{"formula": "polar orthorhombic (Pca21) HfO2 with Y on 6.25% of the cation sites and compensating vacancies on 1.56% of the O sites, with the dopants filling adjacent cation planes in turn, normal to the polar phase's b axis", "case": "stress-free, Hf30Y2O63 cell, uniform polarization reversal with oxygen crossing the cation planes, through Pbcm", "xc": "r2SCAN", "remark": "not checked against measurements", "ΔE_sw (switching barrier) [meV per formula unit]": 177.7, "energy offset of the reversed-polarization state from the starting state, without dopant migration [meV per formula unit]": -0.1, "c-axis spontaneous polarization, half the polarization change on switching [μC cm⁻²]": 68.4}
{"formula": "O-deficient orthorhombic Pca2_1 Hf0.5Zr0.5O2 with uncompensated vacancies on 1.56% of the O sites", "case": "0 GPa, one Hf16Zr16O63 quasirandom supercell, spatially uniform +P to −P switching, cross-plane oxygen motion through Pbcm", "xc": "r2SCAN+rVV10", "remark": "not checked against measurements", "ΔE_sw (switching barrier) [meV per formula unit]": 138.1, "energy offset of the reversed-polarization state from the starting state, without dopant migration [meV per formula unit]": 0.0, "c-axis spontaneous polarization, half the polarization change on switching [μC cm⁻²]": 66.3}
{"formula": "polar orthorhombic (Pca21) ZrO2 with Gd on 6.25% of the cation sites and compensating vacancies on 1.56% of the O sites", "case": "(001)-oriented film at -1% epitaxial strain, biaxial, one Zr30Gd2O63 special quasirandom structure, uniform switching through the t-phase", "xc": "r2SCAN+rVV10", "remark": "not checked against measurements", "ΔE_sw (switching barrier) [meV per formula unit]": 28.7, "energy offset of the reversed-polarization state from the starting state, without dopant migration [meV per formula unit]": 18.3, "c-axis spontaneous polarization, half the polarization change on switching [μC cm⁻²]": 50.1}
{"formula": "wurtzite AlN with In on 8.33% of the cation sites", "case": "(0001) film at +1% biaxial strain, one quasi-random Al44In4N48 cell, uniform polarization reversal through the layered hexagonal structure", "xc": "LDA", "remark": "not checked against measurements", "ΔE_sw (switching barrier) [meV per formula unit]": 371.9, "energy offset of the reversed-polarization state from the starting state, without dopant migration [meV per formula unit]": 0.0, "c-axis spontaneous polarization, half the polarization change on switching [μC cm⁻²]": 129.0}
{"formula": "wurtzite-type Al0.67Sc0.33N with gallium substituted on 8.33% of the cation sites", "case": "(0001) film, 0% biaxial strain, Al28Sc16Ga4N48 SQS cell, homogeneous polarization switching via the h-BN-like structure", "xc": "HSE06 on r2SCAN+rVV10 geometries", "remark": "not checked against measurements", "ΔE_sw (switching barrier) [meV per formula unit]": 245.2}
{"formula": "Pca2₁ Hf0.5Zr0.5O2 with Ga on 3.12% and Ta on 3.12% of the cation sites", "case": "unstressed, one Hf15Zr15GaTaO64 SQS, uniform polarization inversion, polar → tetragonal → reversed polar", "xc": "HSE06 on r2SCAN+rVV10 geometries", "remark": "not checked against measurements", "ΔE_sw (switching barrier) [meV per formula unit]": 42.3}
{"formula": "polar orthorhombic (Pca21) Hf0.5Zr0.5O2 with Sr on 3.12% of the cation sites and compensating vacancies on 1.56% of the O sites", "case": "σ = 0, one Zr16Hf15SrO63 SQS supercell, coherent polarization reversal with polar/spacer layer exchange", "xc": "HSE06 on r2SCAN+rVV10 geometries", "remark": "not checked against measurements", "ΔE_sw (switching barrier) [meV per formula unit]": 53.2}
{"formula": "polar orthorhombic (Pca21) Hf0.5Zr0.5O2 with V on 12.5% of the cation sites and N on 6.25% of the anion sites", "case": "stress-free, one quasi-random Hf14Zr14V4O60N4 cell, uniform polarization reversal with oxygen crossing the cation planes, through Pbcm", "xc": "LDA", "remark": "not checked against measurements", "ΔE_sw (switching barrier) [meV per formula unit]": 157.8, "energy offset of the reversed-polarization state from the starting state, without dopant migration [meV per formula unit]": 67.5, "c-axis spontaneous polarization, half the polarization change on switching [μC cm⁻²]": 78.9}
{"formula": "HfO2 in the polar orthorhombic Pca2₁ phase with Al on 6.25% of the cation sublattice, layered by filling adjacent cation planes ⊥ b in turn, and charge-compensating vacancies on 1.56% of O sites", "case": "stress-free Hf30Al2O63 supercell, uniform polarization switching through the Pbcm phase, oxygen passing through the cation planes", "xc": "HSE06 on r2SCAN+rVV10 geometries", "remark": "not checked against measurements", "ΔE_sw (switching barrier) [meV per formula unit]": 202.6}
{"formula": "Ce-substituted Pca2₁ HfO2, 9.38% of cation sites", "case": "σ = 0, one Hf29Ce3O64 SQS supercell, coherent polarization reversal with polar/spacer layer exchange", "xc": "LDA", "remark": "not checked against measurements; another path to the same state is lower", "ΔE_sw (switching barrier) [meV per formula unit]": 119.3}
{"formula": "polar orthorhombic (Pca21) Hf0.5Zr0.5O2 with Mg on 3.12% of the cation sites and compensating vacancies on 1.56% of the O sites", "case": "film orientation (111), -1% biaxial strain, single quasi-random Zr16Hf15MgO63 supercell, lowest unconstrained path located for switching 32 formula units", "xc": "HSE06 on r2SCAN+rVV10 geometries", "remark": "not checked against measurements", "ΔE_sw (switching barrier) [meV per formula unit]": 27.5}
{"formula": "HfO2, polar orthorhombic phase (Pca21)", "case": "(011)-oriented layer strained biaxially by +3%, whole-crystal polarization flip in which oxygen goes through the planes of metal atoms, by way of Pbcm", "xc": "r2SCAN+rVV10", "remark": "not checked against measurements", "ΔE_sw (switching barrier) [meV per formula unit]": 160.6, "c-axis spontaneous polarization, half the polarization change on switching [μC cm⁻²]": 74.6, "out-of-plane spontaneous polarisation [μC cm⁻²]": 51.1}
{"formula": "Ta/N co-substituted polar orthorhombic ZrO2, Ta at 3.12% of the cation sublattice and N at 1.56% of the anion sublattice", "case": "unstressed, one Zr31TaO63N SQS, uniform polarization inversion, polar → tetragonal → reversed polar", "xc": "r2SCAN", "remark": "not checked against measurements", "ΔE_sw (switching barrier) [meV per formula unit]": 41.2, "energy offset of the reversed-polarization state from the starting state, without dopant migration [meV per formula unit]": 0.4, "c-axis spontaneous polarization, half the polarization change on switching [μC cm⁻²]": 51.5}
{"formula": "polar orthorhombic (Pca21) ZrO2 with Ca on 3.12% of the cation sites and compensating vacancies on 1.56% of the O sites", "case": "(111)-oriented film at +1% epitaxial strain, biaxial, one Zr31CaO63 special quasirandom structure, uniform switching through the t-phase", "xc": "LDA", "remark": "not checked against measurements", "ΔE_sw (switching barrier) [meV per formula unit]": 22.7, "energy offset of the reversed-polarization state from the starting state, without dopant migration [meV per formula unit]": 10.3, "c-axis spontaneous polarization, half the polarization change on switching [μC cm⁻²]": 48.7}
{"formula": "wurtzite-type AlN with gadolinium substituted on 16.7% of the cation sites", "case": "(0001) film, +2% biaxial strain, Al40Gd8N48 SQS cell, homogeneous polarization switching via the h-BN-like structure", "xc": "r2SCAN+rVV10", "remark": "not checked against measurements", "ΔE_sw (switching barrier) [meV per formula unit]": 311.0, "energy offset of the reversed-polarization state from the starting state, without dopant migration [meV per formula unit]": 5.0}
{"formula": "La-doped polar orthorhombic (Pca2_1) ZrO2 with La on 6.25% of cation sites, compensating vacancies on 1.56% and uncompensated vacancies on 1.56% of the O sites", "case": "σ = 0, one Zr30La2O62 SQS supercell, coherent polarization reversal with polar/spacer layer exchange", "xc": "HSE06 on r2SCAN+rVV10 geometries", "remark": "not checked against measurements", "ΔE_sw (switching barrier) [meV per formula unit]": 40.9}